formula  space group  observed  method  magnetic moment [μB/atom]
GdCo2B2  I4/mmm, #139  saturation moment per atom = 1.28 μB  r²SCAN  1.42